First-principles data

DFT (PBE) predicts that antiperovskite Co3SnC (Pm-3m) has a volume per atom of 11.3 Å^3/atom.